Calculated properties

Formula  Space group  System  Method  Remark  Mean radial shift ⟨Δr⟩ of the defect's first neighbours (negative if inward) [Å]
TaNb14Sb  P4/mmm  neutral Nb vacancy (site 5 of 5), 32-atom cell  r²SCAN  doubtful: the result may have an error that comes from the set-up or the analysis  -0.027